| Formula | Symmetry | Case | Method | Remark | Result |
|---|---|---|---|---|---|
| *BH3 + *Cl → *BH2 + *HCl on Rh(111) | - | - | harmonic transition-state theory on r2SCAN+rVV10//rev-vdW-DF2 | the same calculation in rev-vdW-DF2 missed its lab check on barriers; probably too high; only an estimate, as no saddle converged; the slab's lower magnetic state isn't used | common logarithm of the rate constant of the forward reaction in s⁻¹ per site, at 200 °C and unit coverages -3.0; common logarithm of the rate constant of the forward reaction in s⁻¹ per site, at 300 °C and unit coverages 0.3; common logarithm of the rate constant of the forward reaction in s⁻¹ per site, at 400 °C and unit coverages 2.6; common logarithm of the rate constant of the back reaction in s⁻¹ per site, at 300 °C and unit coverages 11.8 |
| second transition state in the aqueous cleavage of the Sn-N bond of Sn(OH)3-NHSn(OH)3 (a cluster model of the oxidised surface of a nitride of Sn) by HCl | - | 3 further explicit waters, etchant at 1 mol/L, its parts already together, a path on which the metal first binds the new group; at this point: Sn-N breaks | B3LYP-D4/C-PCM | - | length of the Sn–N bond to the leaving group 3.170 Å; unsigned wavenumber of the imaginary mode 140 cm⁻¹ |
| wurtzite beryllium oxide | - | Si-for-Be substitution, direction-averaged, defect charge +2, carrier-phonon scattering not included | PBEsol (partly with r2SCAN force constants) + T-matrix and Boltzmann transport | the same calculation in r2SCAN missed its lab check on dopants that give free carriers; the defect's scattering is probably a little low; the force constants are rough | defect density required to reduce the lattice thermal conductivity by 10% at 300 K 1e+19 per cm³; defect density required to reduce the lattice thermal conductivity by 50% at 300 K 1.3e+20 per cm³ |
| gaseous Sr(OH) | - | name: hydroxostrontium | ωB97X-D3(BJ) | - | Sr-O internuclear distance 2.118 Å |
| Al(Me-amd)(CH3)2 adsorbed on Co(0001) | - | Me-amd: N,N'-dimethylacetamidinate | RPBE//rev-vdW-DF2 | the same calculation in rev-vdW-DF2 missed its lab check | adsorption energy ΔE_ads (exothermic negative) 0.51 eV; reaction energy to form it from solid aluminum and gaseous CH4, NH3 and H2 6.15 eV |
| freestanding (001)-oriented monoclinic HfO2 (P21/c) thin film with a thickness of 6 cation layers | - | 2×1 cell, bare, doped with 2 Gd for Hf and 1 O vacancy per 53 Å² cell, dopants in the middle layers | one-shot HSE06 on r2SCAN+rVV10 orbitals and geometries | not checked against measurements; the doped film is only metastable | E_sol (from bixbyite Gd2O3, releasing m-HfO2) 0.805 eV per Gd |
| GaN | P63mc | P on N's site at the threading screw (c-type) dislocation, Burgers vector [0001], line along [0001], lowest core structure found, one defect per 10.4 Å of line | DFT (r2SCAN) | this method missed its lab check in Si; the core shifts or is rebuilt, so it depends on the defects' spacing | binding energy to the dislocation (positive = attractive) at a Fermi level 1.02 eV above the VBM 3.53 eV; binding energy to the dislocation (positive = attractive) at a Fermi level 2.25 eV above the VBM 3.11 eV |
| amorphous SiO2 with a methylated surface, used as a model of SiOCH, having 2.8 Si-CH3 and 1.4 OH per square nanometer | - | reaction [C2H3O2]* + Ru(tmm)(CO)3 → [C2H3O2]Ru(tmm)(CO)2* + CO (Ru(tmm)(CO)3 = tricarbonyl(trimethylenemethane)ruthenium) at a full inhibitor layer of acetic acid (bound by AcOH + OH* → C2H3O2* + H2O; 0.7 per nm²), 10 Pa gas pressure, 1.45 nm² cell | transition-state theory on optB88-vdW//r2SCAN+rVV10 | not checked against measurements; an unconfirmed saddle; one patch of a glass that a learned potential made; the slab may have a lower form; with estimated vibrations | log10 of net reaction events per site per second at 150 °C, disregarding competing reactions -16.9; log10 of net reaction events per site per second at 250 °C, disregarding competing reactions -13.8; log10 of net reaction events per site per second at 350 °C, disregarding competing reactions -11.6 |
| gas-phase ligand exchange Pt(CH3)2(cod) + AlH3 → PtH(CH3)(cod) + AlH2(CH3) | - | cod: 1,5-cyclooctadiene | ωB97X-D3(BJ) | - | TS entropy at 298 K and 1 bar relative to separated reactants (singlet pathway, step 1 of 2) -167.0 J/(mol K); zero-point part of the activation enthalpy with respect to the separated reactants in step 1 of the 2-step singlet mechanism 10.2 kJ/mol |
| P21/c Hf0.5Zr0.5O2 with 18.8% of the cations replaced by Yb, charge-balanced by O vacancies at 4.69% site concentration | - | zero pressure, one Hf13Zr13Yb6O61 SQS | r2SCAN+rVV10 | the monoclinic phase is strongly distorted | unit-cell angle β 98.4 °; cell volume normalized per cation site 35.33 Å^3 |
| a-In–Ga–Zn–O with cation ratio In:Ga:Zn = 1:4:1 | - | Ga atom (neighbours O at 1.81, 1.86 and 1.87 Å; H at 1.62 Å; nearest metal Ga at 2.95 Å; 1.62 Å from the defect) at an O vacancy holding two H (charge +1; as two H on metals; the missing O was bonded to 3 Ga and 1 Zn; nearest metals Ga at 1.8 Å, Ga at 2.0 Å, Ga at 2.4 Å, Zn at 2.5 Å and Ga at 3.5 Å) | LAK on r2SCAN geometries | a learned potential made the glass; the structure isn't a minimum in HSE06; this form is never the stable one in HSE06 | atomic s spin population ρ_s in the PAW sphere 0.001 electrons; α minus β p-electron population in the atom's PAW sphere 0.003 electrons; on-site d spin population (PAW sphere) 0.001 electrons |
| S substituting for Si at the (103)[010] symmetric tilt grain boundary in C11b WSi2 | - | one solute atom per 1.00 nm² | RPBE | not checked against measurements | minimum segregation energy over all sites, relative to a substitutional site in bulk WSi2 (negative if bound) -0.83 eV |
| vapor-phase elimination of atomic F from WHF to give WH | - | - | B2GP-PLYP-D3(BJ)//ωB97X-D3(BJ) | not checked against measurements | bond dissociation energy D_0 5.69 eV |
| the gas-phase ligand exchange Ti(CH3)Cl3 + BH3 → TiH(CH3)Cl2 + BH2Cl | - | - | ωB97X-D3(BJ) | - | Ti–Cl bond distance (reacting bond, first reactant) 2.17 Å; Mayer bond order of the reacting Ti-Cl bond in the first reactant 1.15; q(Ti) (Hirshfeld, reactant 1) 0.45 e; B–H bond length (reacting bond, second reactant) 1.20 Å; BO_Mayer(B–H) of the reacting bond in reactant 2 0.98; Hirshfeld charge at the B center of the second reactant 0.18 e |
| gas-phase reaction Al(N(CH3)2)2Cl → Al(N(CH3)2)Cl + N(CH3)2 | - | - | a collision-limit estimate on r2SCAN-D4//PBE0-D3(BJ) with Lindemann falloff | not checked against measurements | log10(k_max / s⁻¹) at 300 °C in 100 Pa N2, with k_max an upper bound on the rate constant -11.7 |
| Ce:HfO2 in the non-polar Pbcn phase, 6.25% Ce on cation sites | - | in-plane lattice fixed to the polar phase's (001) plane at -1% biaxial strain, most stable orientation of this phase, one Hf30Ce2O64 special quasirandom structure | DFT (r2SCAN) | not checked against measurements | relative energy with respect to the ferroelectric Pca2_1 film 16.3 meV per formula unit |